Simulation summary

wurtzite ZnTe (P6₃mc, No. 186)
functional: LDA
GH: 25.78 GPa
Young's modulus E in the Hill approximation: 66.89 GPa
elastic stiffness constant C11: 91.95 GPa
elastic stiffness constant C12: 40.64 GPa
elastic stiffness constant C13: 30.24 GPa
lab value: ZnTe (F-43m): shear modulus 23.5 GPa, Young's modulus 61.1 GPa